{"compound": "ordered Mg0.125Cd0.5Zn0.375S", "space_group": "Pm", "system": "neutral S-site vacancy (site 5 of 8), pure-element reservoirs, 32-atom supercell", "method": "DFT-PBEsol", "E_form [eV]": 2.5}